Simulation summary

Crystal  System  Functional  Remark  Binding energy to the surface (negative if bound) [eV]
Si(OEt)4 adsorbed on bare GaAs(110)  undissociated, 0.74 molecules/nm²  RPBE-D3//r²SCAN+rVV10  the same calculation in r2SCAN+rVV10 missed its lab check  -0.85
Cl2 on clean β-Si3N4(0001)  undissociated, 0.67 molecules/nm²  ωB97M-V//r²SCAN+rVV10  not checked against measurements; the surface is metastable, as it has a lower form; at best metastable, as a reacted form is lower in r2SCAN+rVV10  -0.82